First-principles data

When PbSe6SnTi2 (space group P4/mmm, No. 123) is calculated with GGA-PBEsol, the formation energy from the elements is -0.54 eV atom⁻¹.

We ran GGA-PBEsol on Nb2Ru3Co3 (space group P-4m2) (-1% uniaxial strain along [100]) and found that its unit cell dimension c is 7.436 Å, its ρ is 10.69 g/cm³, its mean NN distance is 2.603 Å, its minimum first-shell distance around Nb is 2.590 Å, its maximum first-shell Nb–neighbour separation r_max is 2.678 Å and its mean transverse normal strain is 0.391 %.

When Cu3In7Ni4 (space group P3m1, No. 156) (at 5 GPa) is calculated with GGA-PBE (remark: doubtful), the average volume per atom is 17.7 Å^3/atom.

We ran GGA-PBEsol on C6Si5Sn (space group C2, No. 5) (at 20 GPa) and found that its hole effective mass (harmonic mean over directions) is 0.556 m₀.